| Crystal | Space group | Case | Theory | Remark | Result |
|---|---|---|---|---|---|
| clean Al(111) surface after addition of 3.6 O/nm² | - | recoil ejection of O from the surface, PKA: outermost O with 3 O–Al bonds to the surface, E_PKA = 9.299 eV, direction: outward normal, cell: 0.83 nm², temperature: 0 K, one trajectory | r2SCAN molecular dynamics | - | restoring force on O at 68.94 fs 0.44 eV/Å |
| addition channel of the gas-phase WOF4 + HBr reaction leading to W(OH)BrF4 | - | - | ωB97M-V//ωB97X-D3(BJ) | not checked against measurements | 298 K reaction enthalpy 6.0 kJ mol⁻¹; reaction Gibbs free energy (T = 100 °C, p = 1 bar) 53.4 kJ mol⁻¹; reaction Gibbs free energy (T = 200 °C, p = 1 bar) 66.2 kJ mol⁻¹; reaction Gibbs free energy (T = 300 °C, p = 1 bar) 78.9 kJ mol⁻¹; reaction Gibbs free energy (T = 400 °C, p = 1 bar) 91.4 kJ mol⁻¹ |
| a-GeS2 | - | reaction Ge-S + HCl → Ge-Cl + H-S of one molecule with one Ge-S bond, for one representative 2.27 Å Ge–S bond, attacked Ge coordinated by 4 S, leaving S by 2 Ge, Ge–S–Ge angle 82° | r2SCAN+rVV10 | a learned potential made the glass; a higher saddle may lie on the way | ZPE of the transition state minus that of the free gas and the empty glass 0.04 eV |
| C-doped SrHfO3 perovskite (1 C replacing Hf per 8 f.u.) | - | cell and ions fully relaxed at 0 GPa, P1 | DFT (PBEsol) | not checked against measurements | lowest optical phonon frequency at q = 0 (40-atom cell, no non-analytic correction) 51 cm⁻¹; highest zone-centre optical phonon frequency in the 40-atom cell without LO-TO splitting 1401 cm⁻¹ |
| copper dialuminide | I4/mcm | suspended (101)-oriented film, 0.37 nm in thickness,, 6 atomic layers thick, terminated on each side by Al 0.34 Å above the next Cu plane before relaxation, current in the [010] direction at 300 K | RPBE on rescaled r2SCAN geometries | not checked against measurements | CRTA conductivity divided by the bulk value at identical τ 0.616 |
| amorphous SiO2 slab bearing 4.1 OH per square nanometer of surface | - | band of the symmetric N-C stretch of CH3 bonded to N (one mode per cell) at the reacting site after the step O-H* + O-Hf(C5H5)(NMe2)2* → (O)2Hf(C5H5)(NMe2)* + HNMe2 (earlier: HfCp(NMe2)3 binds at O-H and loses NMe2 as HNMe2), cell area 1.5 nm² | rev-vdW-DF2 | such values missed their lab check in r2SCAN+rVV10; one small patch, and a learned potential made the glass; the product may have lower forms | harm. freq. 904 cm⁻¹ |
| o-hafnium oxide | Pca2_1 | (Sc(Hf) + Ti(Hf)) complex, charge 0, spin 1/2, about C1 symmetry, nucleus: Hf with 7 O at 2.03 to 2.26 Å, 4.65 Å from the atom with the most spin | HSE06 hybrid DFT | hardly checked against measurements for such a metal; a lower, rearranged state exists; the electron may be partly the host's own; the isotropic part lacks core polarization | isotropic hyperfine coupling constant of ¹⁷⁷Hf 3.03 MHz; ¹⁷⁷Hf anisotropic hyperfine parameter b (A∥ = a + 2b) 0.87 MHz |
| amorphous Ru70Ta30 with one added Hf atom | - | initial guess: largest voids, structure relaxed, mean across sites | RPBE on r2SCAN geometries | the same calculation in r2SCAN missed its lab check; a learned potential made the glass; single hops understate the barrier to diffusion | minimum migration energy for one hop 2.01 eV |
| stibnite Sb2S3 | Pnma | Bi on S's site, on the 4c site with 3 Sb neighbours at a mean 2.75 Å | r2SCAN+rVV10 with HSE06 band edges | spin-orbit coupling matters here, and is left out; a lower state may be missing; this method missed its lab check | (+/3+) charge transition level above the VBM 0.63 eV; (+/3+) charge transition level below the CBM 1.19 eV; (-/+) charge transition level above the VBM 1.10 eV; (-/+) charge transition level below the CBM 0.72 eV |
| amorphous Ga-Zn oxide (Ga:Zn = 2:1) | - | Ga atom (bonded to 4 O; 2.64 Å from the defect) at interstitial H (charge +1; as a hydroxyl; nearest metals Ga at 2.4 Å, Ga at 2.4 Å, Ga at 2.6 Å, Ga at 2.9 Å and Ga at 2.9 Å) | HSE06 on r2SCAN geometries | such values missed their lab check; a learned potential made the glass; includes a lasting rearrangement of the glass | C_Q(⁷¹Ga) 13.7 MHz |
| regular Si–O bond near the SiO2/Si0.75Ge0.25(001) interface, with the Si0.75Ge0.25 strained to Si | - | 0.8 Å into the amorphous SiO2 from interface 1, total charge 0, reaction: among the atoms of Si-O + HCl, a step that breaks Cl-H and forms Si-Cl and O-H | RPBE | one path at one site in one model; a more direct path may be much lower; not checked against measurements | forward activation energy 1.19 eV; Ea,rev 0.06 eV |
| GaN(0001), with three F for every four top Ga atoms, after replacing 5.7 N per nm² by 3 F each | - | reaction N(surface) + 3 HF(g) → 3 F(surface) + NH3(g), 1.05 nm² cell | HSE06//r2SCAN+rVV10 | not checked against measurements; a rebuilt layer, which a real surface needn't reach; the polar slab has an unscreened field | coverage-averaged reaction energy, 0 → this coverage -2.05 eV; mean ΔE_rxn from 3.8 nm⁻² up to this coverage -1.70 eV |
| gas-phase reaction AlCl3(C5H5N) → AlCl2(C5H5N) + Cl | - | py: pyridine | CCSD(T)//ωB97X-D3(BJ) | not checked against measurements | bond dissociation energy (BDE) at 0 K 5.36 eV |
| unsupported (110) slab of rutile TiO2 (space group P42/mnm) containing 6 cation layers | - | 2×1 in-plane supercell, bare slab, 1 Al replacing Ti plus 1 F replacing O in a 38 Å² cell, dopants one cation layer below the surface | LDA on r2SCAN+rVV10 geometries | not checked against measurements | solution energy (taking up corundum and HF and giving off rutile TiO2 and H2O) -0.585 eV per Al; change in E_vac(dopant side) − E_vac(far side) due to doping -0.05 eV |
| NH3-aided aqueous reaction of water with the SiGe model cluster GeH3-SiH3 that breaks the Ge–Si bond | - | with 3 extra water molecules treated explicitly, 1 mol L⁻¹ etchant, direct pathway involving no adduct | LC-ωPBE-D3(BJ)/SMD//B3LYP-D4 | this method missed its lab check; rough, as its top isn't a saddle; ωB97M-V's barriers for Ge and SiGe are far above those from measured etch rates | overall free-energy barrier ΔG‡ (25 °C, largest climb from the reactants or any earlier minimum) 161.4 kJ mol⁻¹; log₁₀(k_TST/s⁻¹) per bond (25 °C, [etchant] = 1 M) -15.5 |
| product complex for the gas-phase protonolysis reaction ZrHF3 + H2 → ZrH2F2 + HF | - | spin multiplicity 1 | ωB97X-D3(BJ) | - | separation of the hydrogen and fluorine atoms between which the reaction forms a bond 0.94 angstrom; hydrogen-fluorine bond order from Mayer analysis for the bond that the reaction forms 0.91 |
| rhombohedral Bi2Se3 | R-3m | Na on Bi's site | r2SCAN+rVV10 with HSE06 band edges + a hydrogenic model with r2SCAN's band mass | spin-orbit coupling matters here, and is left out; this method missed its lab check | acceptor ionization energy (-/0) 0.00 eV; (-/0) charge transition level below the CBM 0.81 eV; (2-/-) charge transition level above the VBM 0.01 eV; (2-/-) charge transition level below the CBM 0.80 eV |
| polar orthorhombic (Pca21) HfO2 with Gd on 6.25% of the cation sites and compensating vacancies on 1.56% of the O sites | - | clamped to the polar phase's (001) plane at -2% biaxial strain, in its own lowest orientation, one quasi-random Hf30Gd2O63 cell | r2SCAN meta-GGA | not checked against measurements | energy above the polar Pca2_1 film -23.3 meV per formula unit |
| GaSb (F-43m) with C on 6.25% of the Sb sites (1.1×10²¹ cm⁻³) | - | periodic array of neutral dopants, at the undoped r2SCAN+rVV10 lattice, no spin-orbit coupling | TASK on r2SCAN geometries | not checked against measurements | CBM-referenced L-valley energy of the dopant-free host 0.225 eV; conduction valley shift (EL − Ec)_doped − (EL − Ec)_undoped 0.371 eV; conduction valley offset ΔEΔ from the band edge at k/kX = 0.81 in the undoped crystal 0.683 eV |
| antipolar Hf0.5Zr0.5O2 (orthorhombic, Pbca, No. 61) with site occupancies of 6.25% Sc (cation) and 3.12% Cl (anion) | - | stress-free, Hf15Zr15Sc2O62Cl2 SQS supercell, one configuration | r2SCAN meta-GGA | not checked against measurements | pseudocubic short-axis length 5.051 angstrom; middle pseudocubic lattice parameter 5.107 angstrom; length of the longest pseudocubic cell edge 5.276 angstrom |
| structurally rearranged, initially clean (001) face of monoclinic ZrO2 that has adsorbed 5.6 HBr molecules per square nanometer | - | removal of one surface atom as ZrBr4(g), 1.07 nm² surface cell | rev-vdW-DF2//r2SCAN+rVV10 | not checked against measurements; a rebuilt layer, which a real surface needn't reach; an upper bound | removal energy of the most easily removed site found, with surface species providing any ligands 3.33 eV |
| Mg at the coincidence-site interface formed by Ru(0001) and WC-structure TaN(0001) with N termination | - | substitutional at the most loosely packed Ru site, 1.01 nm² per solute, 16:13 supercell matching, rotation 13.9°, in-plane strain in TaN of 2.2% and 2.2% | r2SCAN meta-GGA | not checked against measurements; an idealized interface, with no sites tried inside the TaN | energy of the segregated solute minus that of the solute on a substitutional site in bulk Ru -0.33 eV |
| palladium monosilicide | Pnma | rearranged defect that replaces one Si with C | LAK + defect scattering theory | not checked against measurements; less reliable, as a host atom has left its site | direction-averaged residual resistivity per atomic percent in the dilute limit 47.0 μΩ cm per at.% |
| adsorbate-free Si0.5Ge0.5(100) with p(2×2) dimer buckling | - | one impact of a neutral 15 eV Ar atom, normally incident, offset 0.1 Å from the centre of the widest interatomic gap at the top, straight-line path 0.51 Å from one Ge 2.9 Å below the top and 1.52 Å from a second Ge 4.3 Å below the top, Ts = 0 K, at maximum projectile force | PBEsol on r2SCAN geometries | not checked against measurements; one trajectory, not a mean | potential energy relative to the slab at rest and the projectile at infinity 9.21 eV |